SevenNet-0+D3(BJ) (machine-learned potential) gives RbTaO3 (Cmmm) a G_H of 69.84 GPa, a Hill-averaged Young's modulus of 179.7 GPa, a Poisson's ratio (Hill) of 0.287, a v_L (polycrystal) of 5.615 km s⁻¹, a S-wave velocity of the polycrystalline material of 3.071 km s⁻¹ and a Debye temperature from elastic constants of 422.0 K.
Stillinger-Weber (force field) predicts that Cd5ZnS4Te2 (P3m1) has a G_H of 29.81 GPa, a Hill-averaged Young's modulus of 77.06 GPa, a C11 of 103.8 GPa, a C12 of 41.54 GPa, a C13 of 40.38 GPa and a C33 of 104.7 GPa.
DFT-PBEsol gives AgCu2AsS4 (I-42m) a G_H of 25.75 GPa, a Hill-averaged Young's modulus of 69.70 GPa, a C11 of 103.3 GPa, a C12 of 72.46 GPa, a C13 of 67.41 GPa and a C33 of 94.09 GPa.
PET-OMat-S (machine-learned potential) predicts that RuRhPt2Al4 (P4mm) has a G_H of 79.91 GPa, a Hill-averaged Young's modulus of 210.1 GPa, a C11 of 259.6 GPa, a C12 of 174.4 GPa, a C13 of 126.2 GPa and a C33 of 329.5 GPa.
DFT-PBEsol gives In4PAs2Sb (Pmm2) a G_H of 25.73 GPa, a Hill-averaged Young's modulus of 66.61 GPa, a Poisson's ratio (Hill) of 0.294, an estimated Vickers hardness (empirical correlation) of 3.885 GPa, a v_L (polycrystal) of 4.021 km s⁻¹ and a S-wave velocity of the polycrystalline material of 2.170 km s⁻¹.
SevenNet-l3i5 (machine-learned potential) gives Ti3NbB4 (Cm) a G_H of 132.6 GPa, a Hill-averaged Young's modulus of 328.5 GPa, a highest zone-center phonon frequency of the computed cell of 627.8 cm^-1, a mixing enthalpy with respect to Cmcm NbB and Cmcm TiB of -6.274 meV per atom, a Poisson's ratio (Hill) of 0.239 and a v_L (polycrystal) of 8.506 km s⁻¹.
MACE-MPA-0 (machine-learned potential) gives TiRu2Ni (P4/mmm) a G_H of 75.12 GPa, a Hill-averaged Young's modulus of 200.2 GPa, a C11 of 301.0 GPa, a C12 of 169.9 GPa, a C13 of 180.3 GPa and a C33 of 194.6 GPa.
PET-OMAD-S (machine-learned potential) predicts that Zr4Se3S (I4mm) has a G_H of 42.79 GPa, a Hill-averaged Young's modulus of 109.4 GPa, a highest zone-center phonon frequency of the computed cell of 278.5 cm^-1, a mixing enthalpy with respect to P4/nmm ZrS and P4/nmm ZrSe of 13.50 meV per atom, a Poisson's ratio (Hill) of 0.278 and a v_L (polycrystal) of 4.510 km s⁻¹.
DFT-PBEsol predicts that AgZn2InO4 (I-42m) has a G_H of 7.06 GPa, a Hill-averaged Young's modulus of 20.77 GPa, a C11 of 128.8 GPa, a C12 of 113.0 GPa, a C13 of 117.9 GPa and a C33 of 157.4 GPa.
DFT (LDA) gives NaKPdC2 (P3m1) a G_H of 17.92 GPa, a Hill-averaged Young's modulus of 47.73 GPa, a C11 of 43.80 GPa, a C12 of 24.02 GPa and a C13 of 16.85 GPa.
PET-OMat-S (machine-learned potential) gives RhNi7 (Fm-3m) a G_H of 95.15 GPa, a Hill-averaged Young's modulus of 246.4 GPa, a C11 of 279.5 GPa, a C12 of 160.9 GPa, a C44 of 130.7 GPa and a Poisson's ratio (Hill) of 0.295.
EAM (force field) predicts that W4Ti3 (R3m) has a G_H of 93.78 GPa, a Hill-averaged Young's modulus of 243.6 GPa, a C11 of 348.9 GPa, a C12 of 142.3 GPa, a C13 of 118.7 GPa and a C33 of 356.9 GPa.
MACE-MPA-0 (machine-learned potential) gives Lu2CuAl3 (P3m1) a G_H of 55.04 GPa, a Hill-averaged Young's modulus of 134.8 GPa, a C11 of 172.2 GPa, a C12 of 48.23 GPa, a C13 of 49.99 GPa and a C33 of 109.7 GPa.
SevenNet-l3i5 (machine-learned potential) gives Sc2NbPt6Ni3 (C2/m) a G_H of 62.49 GPa, a Hill-averaged Young's modulus of 169.5 GPa, a highest zone-center phonon frequency of the computed cell of 254.4 cm^-1, a mixing enthalpy with respect to P4/mmm ScPt2Ni and P4/mmm NbPt2Ni of -32.07 meV per atom, a Poisson's ratio (Hill) of 0.356 and a v_L (polycrystal) of 4.465 km s⁻¹.
MACE-MPA-0 (machine-learned potential) gives PbGeSi6 (Cm) a G_H of 34.44 GPa, a Hill-averaged Young's modulus of 89.17 GPa, a Poisson's ratio (Hill) of 0.295, a v_L (polycrystal) of 5.393 km s⁻¹, a S-wave velocity of the polycrystalline material of 2.910 km s⁻¹ and a Debye temperature from elastic constants of 340.6 K.
rVV10 gives TaNbF8 (Cmmm) (remark: doubtful: it relaxed to a cell whose proportions differ from the given one's by over 8%) a G_H of 35.35 GPa, a Hill-averaged Young's modulus of 85.93 GPa, a highest zone-center phonon frequency of the computed cell of 610.2 cm^-1, a mixing enthalpy with respect to I4/mmm NbF4 and I4/mmm TaF4 of -19.66 meV per atom and a Poisson's ratio (Hill) of 0.216.